Simulation summary

scalar-relativistic CCSD(T) run on an isolated pair of neutral Ti and Ni atoms, lowest electronic state found, relative to the separate atoms (remark: not checked against measurements) finished: E_int at R = 0.2 Å = 11333.1 eV, E_int at R = 0.25 Å = 6890.6 eV, E_int at R = 0.3 Å = 4416.1 eV, E_int at R = 0.4 Å = 2113.1 eV, E_int at R = 0.45 Å = 1538.2 eV, E_int at R = 0.5 Å = 1086.8 eV
scalar-relativistic Hartree-Fock run on isolated neutral N–La atom pair, lowest electronic state found, relative to the separated-atom limit (remark: not checked against measurements) finished: E_int at R = 0.5 Å = 786.0 eV, E_int at R = 0.6 Å = 450.1 eV, E_int at R = 0.7 Å = 275.5 eV, E_int at R = 0.8 Å = 173.7 eV, E_int at R = 0.9 Å = 107.6 eV, E_int at R = 1 Å = 64.33 eV
scalar-relativistic MP2 run on N–N pair (neutral atoms, isolated), lowest electronic state found, relative to the separated-atom limit (remark: not checked against measurements) finished: E_int at R = 0.7 Å = 24.17 eV, E_int at R = 0.8 Å = 4.286 eV, E_int at R = 0.9 Å = -5.172 eV, E_int at R = 1 Å = -9.073 eV
scalar-relativistic PBE0 run on isolated neutral He–Cu atom pair, lowest electronic state found, relative to the separated-atom limit (remark: not checked against measurements) finished: E_int at R = 2 Å = 0.301 eV, E_int at R = 2.2 Å = 0.195 eV, E_int at R = 2.4 Å = 0.123 eV, E_int at R = 2.6 Å = 0.075 eV, E_int at R = 2.8 Å = 0.044 eV
scalar-relativistic PBE0 run on isolated neutral Ar–Cd atom pair, lowest electronic state found, relative to the separated-atom limit (remark: not checked against measurements; the basis may hold a barely bound electron too tightly) finished: E_int at R = 0.45 Å = 2094.5 eV
scalar-relativistic ωB97M-V run on isolated neutral Na–Ba atom pair, lowest electronic state found, relative to the separated-atom limit (remark: not checked against measurements) finished: E_int at R = 0.5 Å = 1153.0 eV, E_int at R = 0.6 Å = 683.6 eV, E_int at R = 0.7 Å = 420.4 eV, E_int at R = 0.8 Å = 259.6 eV, E_int at R = 0.9 Å = 164.9 eV, E_int at R = 1 Å = 109.2 eV
scalar-relativistic MP2 run on isolated neutral Re–Hg atom pair, lowest electronic state found, relative to the separated-atom limit (remark: not checked against measurements; lacks spin-orbit coupling, which matters here; less sure, as one determinant describes the pair poorly) finished: E_int at R = 1.6 Å = 28.16 eV, E_int at R = 1.8 Å = 13.26 eV
scalar-relativistic PBE0 run on Pt–Pt pair (neutral atoms, isolated), lowest electronic state found, relative to the separated-atom limit (remark: not checked against measurements; lacks spin-orbit coupling, which matters here) finished: E_int at R = 2 Å = -1.172 eV, E_int at R = 2.2 Å = -2.751 eV
scalar-relativistic r²SCAN run on Te–Te pair (neutral atoms, isolated), lowest electronic state found, relative to the separated-atom limit (remark: not checked against measurements) finished: E_int at R = 0.35 Å = 9777.4 eV, E_int at R = 0.4 Å = 6859.7 eV, E_int at R = 0.45 Å = 4960.8 eV, E_int at R = 0.5 Å = 3670.7 eV, E_int at R = 0.6 Å = 2067.8 eV, E_int at R = 0.7 Å = 1224.3 eV
scalar-relativistic MP2 run on isolated neutral V–Ni atom pair, lowest electronic state found, relative to the separated-atom limit (remark: not checked against measurements; far from CCSD(T), as second order isn't enough) finished: E_int at R = 1.2 Å = 15.96 eV, E_int at R = 1.3 Å = 6.842 eV, E_int at R = 1.4 Å = 2.419 eV, E_int at R = 1.5 Å = 0.523 eV
scalar-relativistic LDA run on an isolated pair of neutral La and Ta atoms, lowest electronic state found, relative to the separate atoms (remark: not checked against measurements) finished: E_int at R = 0.9 Å = 475.0 eV, E_int at R = 1 Å = 296.1 eV
scalar-relativistic MP2 run on isolated neutral P–Rb atom pair, lowest electronic state found, relative to the separated-atom limit (remark: not checked against measurements) finished: E_int at R = 1.1 Å = 80.06 eV, E_int at R = 1.2 Å = 53.36 eV, E_int at R = 1.3 Å = 35.47 eV, E_int at R = 1.4 Å = 23.65 eV, E_int at R = 1.5 Å = 15.87 eV, E_int at R = 1.6 Å = 10.77 eV
scalar-relativistic r²SCAN run on isolated neutral B–In atom pair, lowest electronic state found, relative to the separated-atom limit (remark: not checked against measurements) finished: E_int at R = 0.4 Å = 970.8 eV, E_int at R = 0.45 Å = 717.3 eV, E_int at R = 0.5 Å = 542.6 eV, E_int at R = 0.6 Å = 313.6 eV, E_int at R = 0.7 Å = 183.0 eV, E_int at R = 0.8 Å = 110.1 eV
scalar-relativistic r²SCAN run on an isolated pair of neutral P and Ti atoms, lowest electronic state found, relative to the separate atoms (remark: not checked against measurements; r2SCAN's free Ti atom has a configuration that isn't the lowest in CCSD(T)) finished: E_int at R = 0.8 Å = 183.7 eV, E_int at R = 0.9 Å = 113.5 eV, E_int at R = 1 Å = 69.38 eV, E_int at R = 1.1 Å = 43.03 eV, E_int at R = 1.2 Å = 27.24 eV, E_int at R = 1.3 Å = 16.80 eV
scalar-relativistic r²SCAN run on an isolated pair of neutral Br and Y atoms, lowest electronic state found, relative to the separate atoms (remark: not checked against measurements) finished: E_int at R = 0.3 Å = 8666.0 eV, E_int at R = 0.35 Å = 5839.1 eV, E_int at R = 0.4 Å = 4043.5 eV, E_int at R = 0.45 Å = 2919.2 eV, E_int at R = 0.5 Å = 2169.7 eV, E_int at R = 0.6 Å = 1158.9 eV
scalar-relativistic Hartree-Fock run on an isolated pair of neutral Ne and Ga atoms, lowest electronic state found, relative to the separate atoms (remark: not checked against measurements) finished: E_int at R = 1 Å = 49.63 eV, E_int at R = 1.1 Å = 30.23 eV, E_int at R = 1.2 Å = 18.79 eV, E_int at R = 1.3 Å = 11.99 eV, E_int at R = 1.4 Å = 7.888 eV, E_int at R = 1.5 Å = 5.355 eV
scalar-relativistic Hartree-Fock run on an isolated pair of neutral Be and Lu atoms, lowest electronic state found, relative to the separate atoms (remark: not checked against measurements) finished: E_int at R = 0.15 Å = 8507.9 eV, E_int at R = 0.2 Å = 4697.0 eV, E_int at R = 0.25 Å = 2836.6 eV, E_int at R = 0.3 Å = 1841.4 eV, E_int at R = 0.35 Å = 1254.0 eV, E_int at R = 0.4 Å = 877.8 eV
scalar-relativistic r²SCAN run on an isolated pair of neutral O and Ru atoms, lowest electronic state found, relative to the separate atoms (remark: not checked against measurements) finished: E_int at R = 0.45 Å = 956.2 eV, E_int at R = 0.5 Å = 708.5 eV, E_int at R = 0.6 Å = 386.5 eV, E_int at R = 0.7 Å = 207.6 eV, E_int at R = 0.8 Å = 112.5 eV, E_int at R = 0.9 Å = 61.29 eV
scalar-relativistic LDA run on isolated neutral Co–Y atom pair, lowest electronic state found, relative to the separated-atom limit (remark: not checked against measurements) finished: E_int at R = 2 Å = -5.209 eV
scalar-relativistic r²SCAN run on isolated neutral Zn–Br atom pair, lowest electronic state found, relative to the separated-atom limit (remark: not checked against measurements) finished: E_int at R = 0.25 Å = 10657.7 eV, E_int at R = 0.3 Å = 6990.3 eV, E_int at R = 0.35 Å = 4619.6 eV, E_int at R = 0.4 Å = 3194.2 eV, E_int at R = 0.45 Å = 2295.2 eV, E_int at R = 0.5 Å = 1672.8 eV
scalar-relativistic r²SCAN run on isolated neutral N–Ag atom pair, lowest electronic state found, relative to the separated-atom limit (remark: not checked against measurements) finished: E_int at R = 0.15 Å = 10780.6 eV, E_int at R = 0.2 Å = 6307.2 eV, E_int at R = 0.25 Å = 3937.4 eV, E_int at R = 0.3 Å = 2570.6 eV, E_int at R = 0.35 Å = 1754.9 eV, E_int at R = 0.4 Å = 1248.4 eV
scalar-relativistic r²SCAN run on isolated neutral Co–Kr atom pair, lowest electronic state found, relative to the separated-atom limit (remark: not checked against measurements) finished: E_int at R = 0.6 Å = 878.5 eV, E_int at R = 0.7 Å = 514.8 eV, E_int at R = 0.8 Å = 299.5 eV
scalar-relativistic r²SCAN run on isolated neutral K–Ru atom pair, lowest electronic state found, relative to the separated-atom limit (remark: not checked against measurements) finished: E_int at R = 0.6 Å = 856.3 eV, E_int at R = 0.7 Å = 514.9 eV, E_int at R = 0.8 Å = 305.0 eV, E_int at R = 0.9 Å = 182.8 eV, E_int at R = 1 Å = 113.3 eV, E_int at R = 1.1 Å = 72.20 eV
scalar-relativistic ωB97M-V run on isolated neutral Cl–Fe atom pair, lowest electronic state found, relative to the separated-atom limit (remark: not checked against measurements) finished: E_int at R = 1.1 Å = 39.14 eV, E_int at R = 1.2 Å = 24.29 eV, E_int at R = 1.3 Å = 14.48 eV, E_int at R = 1.4 Å = 7.876 eV, E_int at R = 1.5 Å = 3.448 eV, E_int at R = 1.6 Å = 0.531 eV